DFT-PBE gives rhombohedral La₂Fe₁₅Co₂ [R3̄m] a largest spin moment on one atom of 2.500 μB.

SevenNet-0+D3(BJ) (machine-learned potential) gives monoclinic MnHgSe₂ [Cm] (uniaxial [001] strain of +3%) an energy relative to the unstrained cell of 2.081 meV/atom and a uniaxial stress, positive in tension of 0.866 GPa.

DFT-r2SCAN gives rhombohedral MnSe (manganese selenide) [R3̄m] (biaxial ε_∥ = +2%, (112̄0) plane) a mean electron effective mass of 0.68 electron masses.

DFT-PBEsol gives hexagonal ordered ScIn₀.₅Ga₀.₅S₃ [P6̄m2] a volume of 21.6 Å³ per atom.